Computed values

According to r2SCAN on r2SCAN+rVV10 geometries, a substrate-free ZrO2 film with a thickness of 6 cation layers, cut parallel to the (001) plane of the polar Pca21 crystal (polar axis c, each side gains 1 HF for every 27 Å² cell, face names follow the film's polarization when cut) (remark: not checked against measurements) has an E_rel of the parent crystal (reference: bulk monoclinic P21/c) of 50.0 meV per cation.
At the RPBE at r2SCAN's lattice level, a defect pair of copper on the zinc site and a hydrogen interstitial defect in wurtzite zinc(II) oxide in P63mc, hexagonal (charge +1, Cs symmetry, local vibrational mode: the 3rd highest of 4, a bend or wag of H across its bond to O) shows a harmonic vibrational wavenumber of 689 cm-1.
According to ωB97M-V/SMD//B3LYP-D4 with no outer waters, aqueous [Fe(C2H8N2)(H2O)4]²⁺ (octahedral, quintet, ligand bound by 2 amine N; ligand, in any protonation state: ethylenediamine) has an E(HOMO) of -8.653 eV, a LUMO energy level (E_LUMO, potentially a diffuse state) of 0.462 eV, a solvation free energy (continuum model) of -835.0 kJ/mol and a molecular dipole moment referenced to the center of mass of 2.60 D.
At the ωB97M-V//r2SCAN+rVV10 level, SiMe3(OEt) adsorbed on hydroxylated α-Al2O3(0001), with 15.3 bridging OH per nm² (associative (non-dissociative) adsorption at 0.73 nm⁻²) (remark: not checked against measurements) shows an Ead (negative values indicate attraction to the surface) of -0.88 eV.
According to RPBE//rev-vdW-DF2, the dissociation of adsorbed CH3CH(CH3)OH into adsorbed CH3CH(CH3)O and H on Ru(0001) (remark: not checked against measurements) has a reaction energy at infinite separation of the adsorbed species of -0.51 eV.
At the ωB97M-V/C-PCM//B3LYP-D4 level, Si–Cl bond rupture by F⁻(aq) in the post-halogen-etch silicon model cluster Si(SiH3)3–Cl (microsolvated by 3 extra waters, 1 mol/L etchant, associative route) (remark: this method missed its lab check; no saddle was found, so a constrained structure stands in for it) shows a ΔG(isolated reactants → transition state 2) for cleavage of the Si–Cl bond at 25 °C of -3.9 kJ/mol.
At the LDA level, monoclinic (P21/c) Hf0.5Zr0.5O2 with Ga on 6.25% of the cation sites, Sc on 6.25% of the cation sites and compensating vacancies on 3.12% of the O sites (stress-free, one quasi-random Hf14Zr14Ga2Sc2O62 cell) shows a mean static k value at fixed strain of 18.3, a minimum principal static dielectric constant (clamped, constant strain) of 15.6, an intermediate principal static dielectric constant at constant strain of 18.6 and a largest principal static dielectric constant at fixed strain of 20.7.
At the PBE0-D3(BJ) on r2SCAN+rVV10 geometries level, the reaction Si-F + HBr → Si-Br + HF of one molecule with one Si-F bond in fluorine-doped silicate glass (SiOF) with 7 at% F (Si36F8O68 supercell) (attack at Si bearing 1 F and 3 O, leaving F attached to 1 Si, one 1.57 Å bond chosen as representative) (remark: the same calculation in r2SCAN+rVV10 missed its lab check on reaction energies; the glass is a bond-switching model) shows a ΔE_rxn (vs. free molecule + empty glass, by-product removed to the gas phase, negative = favourable) of 0.63 eV.